crystal, case, functional, La effective coordination number, mean bond length around La [angstrom], Hf effective coordination number, mean bond length around Hf [angstrom], Zr effective coordination number, mean bond length around Zr [angstrom]
monoclinic (P21/c) Hf0.5Zr0.5O2 with La on 3.12% of the cation sites and P on 3.12% of the cation sites, "stress-free, one quasi-random Hf15Zr15LaPO64 cell", r²SCAN+rVV10, 6.6, 2.353, 6.6, 2.125, 6.5, 2.135